Calculations on the (0001) surface of Cu4TeI2 in P-3m1 with HSE06, with the vacuum from r2SCAN+rVV10 yield an ionization energy (HSE06) of 4.31 eV and a HSE06 electron affinity of the most stable surface of 2.71 eV.

With r²SCAN, we obtain for rock-salt sodium chloride in No. 225 a hole self-trapping energy of 0.90 eV and a depth of the hole polaron level of 2.90 eV.

With our DFT code (r2SCAN), we obtain for BAs with a BP content of 35% and beryllium doping of 10^19.25 cm⁻³, for a growth temperature of 900 °C and an anion share of 0.6 an acceptor level above the valence band maximum of 0.0556 eV.

With r²SCAN, we obtain for monoclinic UAl₃Si in No. 10 a formation enthalpy of -0.17 eV atom⁻¹.

Calculations on the (100) tetragonal thorium oxyselenide surface in No. 129 with r2SCAN+rVV10 yield a semilocal ionisation potential IP = E_vac − EV of 4.38 eV and an EA (semi-local DFT) of 3.21 eV.

Calculations on gallium-doped GeO₂ with a dopant concentration of 10^15 cm⁻³, annealed at 1000 °C after growth at 1000 °C, an anion share of 1 and a hydrogen partial pressure of 10^0 bar with HSE (33% exact exchange) with charged-cell correction (remark: hydrogen from H2 or its compound with the anion, whichever gives it the lower chemical potential) yield an acceptor level above the valence band maximum of 0.682 eV.

Calculations on the NbC/AlN/GaN heterostructure under −2.4% strain with an 11-monolayer barrier and In in channel monolayer 3 with PBEsol (remark: planes in order from the GaN) yield a sheet electron density of 18.9 10¹²/cm², a lowest buckling distance among the nitride planes of 0.60 Å, a depth of the channel electron gas of 5.76 Å and an intersubband energy separation ΔE of 1.18 eV.

With r²SCAN, we obtain for monoclinic ordered Hf₀.₅Zr₀.₅Sb in No. 4 a formation enthalpy of -0.71 eV atom⁻¹.

In experiments on LuH2 (Fm-3m), the formation enthalpy is -208 kJ/mol, or -0.719 eV/atom. With r²SCAN, we obtain for fluorite-type lutetium dihydride in No. 225 a formation enthalpy of -0.76 eV atom⁻¹.

Calculations on BN: monolayer hexagonal BN with 1 C and 1 O added, and 3 B removed, structure 478b2c with our DFT code (PBEsol) yield an energy relative to the initial configuration of -9.62 eV.

Calculations on interstitial H in PbIBr in Pnma with the study of a defect (r2SCAN+rVV10, against HSE06's band edges) yield a formation energy of the defect with the Fermi level at mid-gap, under growth conditions that favour it of 1.72 eV.

Calculations on Bi2ZnTiO6 in I4mm with QSGW yield an Eg^dir (QSGW) of 4.66 eV.

With PET-MAD, we obtain for the (112) orthorhombic Dy₂Ni₂Sn surface in No. 71 a N₂ dissociation TS energy from a machine-learning potential on structures it optimized of 0.07 eV, a MLIP molecular adsorption energy of N₂ (MLIP-relaxed structures) of -1.14 eV and a MLIP energy of adjacent coadsorbed N₂ fragments (MLIP-relaxed structures) of -1.03 eV.

Calculations on 0.12% Bi-doped Ag with 80 nm grains and Σ5(100) twist GBs with VASP (PBEsol) with Borisov's relation yield an Ea of silver at the coverage reached on annealing of 0.649 eV, a residual solute concentration in the matrix of 0.077 at% and a segregation energy (E_segr) of -0.399 eV.

With r²SCAN, we obtain for primitive tetragonal DyRh₄B₄ (remark: 4f moments left out) a magnetic moment per atom of 0.00 Bohr magnetons per atom.

Experimentally, BiCuS2 (Pnma) has a density of 6.38 g/cm³ (emplectite, 298 K, specific gravity). Calculations on BiCuS2 in Pnma with r²SCAN yield a density of 6.35 g/cc, an energy above the lowest-energy combination of other phases of -10 meV/atom and a cohesive energy of 3.38 eV atom⁻¹.